Simulation summary

DFT (r2SCAN) predicts that CoPt5 [P4/mmm] has an avg. Bader vol. (Co) of 9.8 Å3 and an avg. Bader vol. (Pt) of 15.7 Å3.

r2SCAN+rVV10 predicts that Ca2GaBi4 [I4/mmm] has an avg. Bader vol. (Ca) of 15.4 Å3, an avg. Bader vol. (Ga) of 24.6 Å3 and an avg. Bader vol. (Bi) of 39.6 Å3.

DFT (r2SCAN) predicts that calcium iridium platinum germanide (Ca₂Ir₃PtGe₄) [#115] has an avg. Bader vol. (Ca) of 13.1 Å3, an avg. Bader vol. (Ir) of 23.8 Å3, an avg. Bader vol. (Pt) of 21.9 Å3 and an avg. Bader vol. (Ge) of 15.3 Å3.

r2SCAN+U predicts that indium plutonium tin chloride (InPuSn₂Cl₈) [#2] has an avg. Bader vol. (In) of 32.5 Å3, an avg. Bader vol. (Pu) of 20.9 Å3, an avg. Bader vol. (Sn) of 26.0 Å3 and an avg. Bader vol. (Cl) of 33.8 Å3.

r2SCAN+rVV10 predicts that potassium sulfide (KS₃) [#14] has an avg. Bader vol. (K) of 21.2 Å3 and an avg. Bader vol. (S) of 28.4 Å3.

r2SCAN+rVV10 predicts that potassium thulium tin chloride (KTmSnCl₆) [#149] has an avg. Bader vol. (K) of 21.8 Å3, an avg. Bader vol. (Tm) of 13.8 Å3, an avg. Bader vol. (Sn) of 22.4 Å3 and an avg. Bader vol. (Cl) of 35.4 Å3.

DFT (r2SCAN) predicts that KRbHF [#160] has an avg. Bader vol. (Rb) of 28.4 Å3, an avg. Bader vol. (K) of 22.1 Å3, an avg. Bader vol. (H) of 19.8 Å3 and an avg. Bader vol. (F) of 18.9 Å3.

r2SCAN+rVV10 gives indium hafnium fluoride (In₂HfF₆) [#164] an avg. Bader vol. (In) of 30.0 Å3, an avg. Bader vol. (Hf) of 9.8 Å3 and an avg. Bader vol. (F) of 17.0 Å3.